Within HSEsol, half-Heusler LuPdBi (remark: without LO-TO splitting) is found to have a highest zone-center phonon frequency of 150 cm⁻¹.